First-principles data

ZnV₂Ga₄ (I4/mmm, No. 139) was studied in PET-OMAD-S (machine-learned potential), where its atomic volume equals 15 Å^3/atom. Within AM05, CaHfAu2 (P4/mmm) is found to have an atomic volume of 21 Å^3/atom.